DFT results

compound & system & method & remark & result \\
\hline
MoO₃ etching in water (cluster MoO₂(OH)-OMoO₂OH, Mo-O bond broken by 2 HF) & 3 additional explicit water molecules, 1 M preassociated etchant, incoming ligand binds to the metal first & r2SCAN-D4/SMD//B3LYP-D4 & this method missed its lab check; in ωB97M-V/SMD it lies below a neighboring minimum, so is no barrier from that side; includes the metal's uptake of water; the metal may hold too few waters; forms with a further bridge, which can be much lower, were left out & TS4 Gibbs energy ΔG referenced to the separate reactants at 25 °C (Mo–O bond rupture) -3.1 kJ/mol \\
the aqueous cleavage of the Si-N bond of Si(NH2)3-N(CH3)SiH3 (a cluster model of SiCN) by HF with H3O⁺ & 3 further explicit waters, etchant at 1 mol/L, its parts already together, associative path & PBE0-D3(BJ)/SMD//B3LYP-D4 & this method missed its lab check; in ωB97M-V/SMD it lies below a neighboring minimum, so is no barrier from that side & fourth transition-state free energy with respect to infinitely separated reactants (hydrogen transfer, 25 °C) -121.8 kJ/mol \\
Si–N bond-breaking reaction between H₃PO₄ and Si(NH₂)₂F-NHSiH₃ (silicon nitride in the cluster approximation) under aqueous conditions & with 4 extra explicit water molecules and 1 M etchant, via an associative route & LC-ωPBE-D3(BJ)/SMD//B3LYP-D4 & this method missed its lab check; in ωB97M-V/SMD it lies below a neighboring minimum, so is no barrier from that side & fourth transition-state free energy with respect to infinitely separated reactants (hydrogen transfer, 25 °C) -71.3 kJ/mol \\
the aqueous cleavage of the Si-N bond of Si(NH2)3-N(SiH3)2 (a cluster model of silicon nitride) by HF with HCl & 3 further explicit waters, etchant at 1 mol/L, its parts already together, associative path & LC-ωPBE-D3(BJ)/SMD//B3LYP-D4 & this method missed its lab check & TS4 Gibbs free energy w.r.t. reactants at infinite separation (Si–F bond making, 25 °C) -65.4 kJ/mol; relative Gibbs energy of intermediate 4 (adduct, 25 °C, separated reactants taken as zero) -160.6 kJ/mol; relative Gibbs free energy of TS5 (2 H transfers, 25 °C, separated reactants = 0) -85.4 kJ/mol; relative free energy ΔG of the adduct IM5 at 25 °C (separated reactants taken as zero) -96.1 kJ/mol; Gibbs energy ΔG of transition state 6 (silicon–nitrogen bond cleavage) at 25 °C referenced to the reactants at infinite separation -81.5 kJ/mol; Gibbs energy ΔG of the post-reactive complex relative to the reactants at infinite separation (25 °C) -186.5 kJ/mol \\
the aqueous cleavage of the Si-N bond of Si(NH2)3-NHSiF3 (a cluster model of silicon nitride) by HF & 3 further explicit waters, etchant at 1 mol/L, associative path & ωB97M-V/C-PCM//B3LYP-D4 & this method missed its lab check & TS4 Gibbs energy ΔG referenced to the separate reactants at 25 °C (Si–N bond rupture) 17.1 kJ/mol; Gibbs energy ΔG of the post-reactive complex relative to the reactants at infinite separation (25 °C) -58.4 kJ/mol \\
breaking of the Si-O bond in a cluster model of SiO₂, SiF₃-OSi(OH)F₂, on reaction with F⁻ in the aqueous phase & with 3 extra explicit water molecules and 1 M etchant, via an associative route & ωB97M-V/C-PCM//B3LYP-D4 & this method missed its lab check; the vibrations don't confirm a saddle & TS4 Gibbs energy ΔG referenced to the separate reactants at 25 °C (Si–O bond rupture) -26.3 kJ/mol \\
reaction of Si(CH₃)(NH₂)₂–NHSiH₃ (model compound for SiCN) with HF and the H₃O⁺ ion that cleaves the Si–N linkage in water & associative route in 1 M pre-associated etchant with 3 extra explicit solvent waters & ωB97M-V/C-PCM//B3LYP-D4 & this method missed its lab check; no saddle was found, so a constrained structure stands in for it & TS4 Gibbs energy ΔG referenced to the separate reactants at 25 °C (Si–N bond rupture) -74.7 kJ/mol \\
Si–N bond-breaking reaction between HF and Si(NH₂)₂F-NHSiH₃ (silicon nitride in the cluster approximation) under aqueous conditions & with 4 extra explicit water molecules and 1 M etchant, via an associative route & ωB97M-V/C-PCM//B3LYP-D4 & this method missed its lab check; in ωB97M-V/SMD it lies below a neighboring minimum, so is no barrier from that side & fourth transition-state free energy with respect to infinitely separated reactants (hydrogen transfer, 25 °C) -33.3 kJ/mol \\
the aqueous cleavage of the Ge-Sn bond of GeF3-SnH3 (a cluster model of GeSn) by HF & 3 further explicit waters, etchant at 1 mol/L, associative path & LC-ωPBE-D3(BJ)/SMD//B3LYP-D4 & this method missed its lab check; in ωB97M-V/SMD it lies below a neighboring minimum, so is no barrier from that side & fourth transition-state free energy with respect to infinitely separated reactants (hydrogen transfer, 25 °C) 183.4 kJ/mol; relative Gibbs energy of TS5 (H transfer, 25 °C, separated reactants = 0) 170.5 kJ/mol \\
F⁻-induced Si–N bond scission in Si(NH₂)F₂-NH₂ (a cluster representing silicon nitride) in water & with 3 extra explicit water molecules and 1 M etchant, via an associative route & PBE0-D3(BJ)/SMD//B3LYP-D4 & this method missed its lab check & TS4 Gibbs free energy w.r.t. reactants at infinite separation (Si–F bond making, 25 °C) 36.9 kJ/mol; relative Gibbs energy of intermediate 4 (adduct, 25 °C, separated reactants taken as zero) -8.0 kJ/mol; relative Gibbs energy of TS5 (H transfer, 25 °C, separated reactants = 0) -8.5 kJ/mol; relative free energy ΔG of the adduct IM5 at 25 °C (separated reactants taken as zero) -12.3 kJ/mol; Gibbs energy of the sixth transition state relative to the separated reactants (H transfer, 25 °C) -1.1 kJ/mol; Gibbs free energy change ΔG from the free reactants to the 6th intermediate (adduct) at 25 °C -0.6 kJ/mol \\
aqueous GeF₃-OGe(OH)₃ + H₃PO₄ reaction (Ge–O cleavage, GeO₂ cluster model) & with 3 extra explicit water molecules and 1 M etchant, via an associative route & ωB97M-V/C-PCM//B3LYP-D4 & this method missed its lab check & TS4 Gibbs energy ΔG referenced to the separate reactants at 25 °C (Ge–O bond rupture) -2.5 kJ/mol; Gibbs energy ΔG of the post-reactive complex relative to the reactants at infinite separation (25 °C) -53.9 kJ/mol \\
the aqueous cleavage of the Si-N bond of Si(NH2)3-N(CH3)SiH3 (a cluster model of SiCN) by OH⁻ & 3 further explicit waters, etchant at 1 mol/L, associative path & ωB97M-V/SMD//B3LYP-D4 & this method missed its lab check & Gibbs energy of the fourth transition state relative to the separated reactants (Si-N breaks and 2 H transfers, 25 °C) 63.9 kJ/mol; Gibbs energy ΔG of the post-reactive complex relative to the reactants at infinite separation (25 °C) -26.8 kJ/mol \\
the aqueous cleavage of the Si-O bond of SiF3-OSi(OSiH3)3 (a cluster model of SiO2) by HF with H3O⁺ & 3 further explicit waters, etchant at 1 mol/L, its parts already together, associative path & PBE0-D3(BJ)/SMD//B3LYP-D4 & this method missed its lab check & TS4 Gibbs energy ΔG referenced to the separate reactants at 25 °C (Si–O bond rupture) 59.6 kJ/mol; Gibbs energy ΔG of the post-reactive complex relative to the reactants at infinite separation (25 °C) 39.9 kJ/mol \\
aqueous Si–N bond cleavage in Si(NH₂)₂(OH)-NHSiH₃ (Si3N4 cluster model) by H2O with the assistance of HF & with 3 extra explicit water molecules and 1 M etchant, via an associative route & ωB97M-V/C-PCM//B3LYP-D4 & this method missed its lab check & TS4 Gibbs energy ΔG referenced to the separate reactants at 25 °C (Si–N bond rupture) -0.4 kJ/mol; Gibbs energy ΔG of the post-reactive complex relative to the reactants at infinite separation (25 °C) -68.2 kJ/mol \\
aqueous cleavage of the Si-O bond of SiF3-OSO2OH (a cluster model of SiO2 in sulfuric acid) by water (helped by H3PO4) & with 3 extra explicit water molecules and 1 M etchant, via an associative route & ωB97M-V/SMD//B3LYP-D4 & this method missed its lab check & TS4 Gibbs energy ΔG referenced to the separate reactants at 25 °C (Si–O bond rupture) -35.3 kJ/mol; Gibbs energy ΔG of the post-reactive complex relative to the reactants at infinite separation (25 °C) -50.3 kJ/mol \\
the aqueous cleavage of the Si-O bond of SiF3-OSi(CH3)3 (a cluster model of a silylated oxide or low-k film) by H3PO4 & 3 further explicit waters, etchant at 1 mol/L, associative path & PBE0-D3(BJ)/SMD//B3LYP-D4 & this method missed its lab check & TS4 Gibbs energy ΔG referenced to the separate reactants at 25 °C (Si–O bond rupture) 55.6 kJ/mol; Gibbs energy ΔG of the post-reactive complex relative to the reactants at infinite separation (25 °C) 34.8 kJ/mol \\
aqueous SiF₃-OSiH₃ + NH₃ reaction (Si–O cleavage, SiO₂ cluster model) & with 3 extra explicit water molecules and 1 M etchant, via an associative route & ωB97M-V/C-PCM//B3LYP-D4 & this method missed its lab check & TS4 Gibbs energy ΔG referenced to the separate reactants at 25 °C (Si–O bond rupture) 29.1 kJ/mol; Gibbs energy ΔG of the post-reactive complex relative to the reactants at infinite separation (25 °C) 5.0 kJ/mol \\
breaking of the Si-O bond in a cluster model of SiO₂, Si(OH)F₂-OSiH₃, on reaction with F⁻ in the aqueous phase & with 3 extra explicit water molecules and 1 M etchant, via an associative route & r2SCAN-D4/SMD//B3LYP-D4 & this method missed its lab check & TS4 Gibbs energy ΔG referenced to the separate reactants at 25 °C (Si–O bond rupture) 31.9 kJ/mol; Gibbs energy ΔG of the post-reactive complex relative to the reactants at infinite separation (25 °C) -11.5 kJ/mol \\
aqueous SiF₃-OSi(OH)F₂ + HF reaction (Si–O cleavage, SiO₂ cluster model) & with 3 extra explicit water molecules and 1 M etchant, via an associative route & LC-ωPBE-D3(BJ)/SMD//B3LYP-D4 & this method missed its lab check & G_rel of TS4 (Si-O scission, H transfer, T = 25 °C, isolated reactants as zero) 9.8 kJ/mol; Gibbs energy ΔG of the post-reactive complex relative to the reactants at infinite separation (25 °C) 6.0 kJ/mol \\
the aqueous cleavage of the Si-O bond of SiF3-OSi(OH)3 (a cluster model of SiO2) by water (helped by H2SO4) & 3 further explicit waters, etchant at 1 mol/L, its parts already together, associative path & ωB97M-V/SMD//B3LYP-D4 & this method missed its lab check; the vibrations don't confirm a saddle & TS4 Gibbs energy ΔG referenced to the separate reactants at 25 °C (Si–O bond rupture) 43.2 kJ/mol \\
the aqueous cleavage of the Si-O bond of Si(OH)3-OAl(OH)2(H2O) (a cluster model of a silicate of Al) by water (helped by H3PO4) & 3 further explicit waters, etchant at 1 mol/L, associative path & LC-ωPBE-D3(BJ)/SMD//B3LYP-D4 & this method missed its lab check; includes the metal's uptake of water; the metal may hold too few waters; forms with a further bridge, which can be much lower, were left out & TS4 Gibbs energy ΔG referenced to the separate reactants at 25 °C (Si–O bond rupture) 55.6 kJ/mol; Gibbs energy ΔG of the post-reactive complex relative to the reactants at infinite separation (25 °C) 17.3 kJ/mol \\
aqueous cleavage of the Si-O bond of Si(OSi(OH)3)F2-OSi(OH)3 (a cluster model of SiO2) by F⁻ & with 3 extra explicit water molecules and 1 M etchant, via an associative route & LC-ωPBE-D3(BJ)/SMD//B3LYP-D4 & this method missed its lab check; in ωB97M-V/SMD it lies below a neighboring minimum, so is no barrier from that side & fourth transition-state free energy with respect to infinitely separated reactants (hydrogen transfer, 25 °C) 26.5 kJ/mol; G_rel of the 5th TS (Si-O bond scission, T = 25 °C, referenced to separated reactants) 28.8 kJ/mol \\
the aqueous cleavage of the Si-N bond of Si(NH2)3-NHSiH3 (a cluster model of silicon nitride) by HF2⁻ & 3 further explicit waters, etchant at 1 mol/L, associative path & DLPNO-CCSD(T)/CBS//B3LYP-D4 plus ωB97M-V/SMD solvation & this method missed its lab check & TS4 Gibbs energy ΔG referenced to the separate reactants at 25 °C (Si–N bond rupture) 17.8 kJ/mol; Gibbs energy ΔG of the post-reactive complex relative to the reactants at infinite separation (25 °C) -30.0 kJ/mol \\
F⁻-assisted hydrolysis of the Si–O bond in Si(OSiH₃)₂(OH)-OSiH₃ (SiO₂ cluster model) in aqueous solution & with 3 extra explicit water molecules and 1 M etchant, via an associative route & r2SCAN-D4/SMD//B3LYP-D4 & this method missed its lab check & TS4 Gibbs energy ΔG referenced to the separate reactants at 25 °C (Si–O bond rupture) 60.4 kJ/mol; Gibbs energy ΔG of the post-reactive complex relative to the reactants at infinite separation (25 °C) 9.2 kJ/mol \\